When rhombohedral RbLi₂SbBr₆ (space group R3̄, no. 148) (+0.8% biaxial strain in the (0001) plane) is calculated with r2SCAN meta-GGA, the lowest optical phonon frequency at Γ (imaginary shown as negative) is 39.77 1/cm.
When Hf3Zr2S6Se4 (space group P3m1) (at 0.5 GPa) is calculated with rVV10, the volume is 23.7 A^3/atom.